formula; case; functional; remark; result
amorphous ternary oxide containing indium and gallium in a mole ratio of 2 to 1; In atom (bonded to 5 O at 2.05 to 2.49 Å), defect-free, melt-quenched sample 6; r2SCAN with semicore states; "such values missed their lab check, which had only other elements; a learned potential made the glass"; quadrupole coupling C_Q of ¹¹⁵In 183 MHz
amorphous ternary oxide containing indium and zinc in a mole ratio of 1 to 3; "In atom (bonded to 5 O; to 6 O without the defect; 2.50 Å from the defect) at an O vacancy (charge +2; the missing O was bonded to 1 In and 3 Zn; nearest metals Zn at 2.1 Å, Zn at 2.1 Å, In at 2.5 Å, Zn at 2.8 Å and In at 3.3 Å)"; DFT (r2SCAN); "such values missed their lab check, which had only other elements; a learned potential made the glass; the sign means little, as η is near 1"; "quadrupole coupling C_Q of ¹¹⁵In -257 MHz; field-gradient asymmetry η 0.93"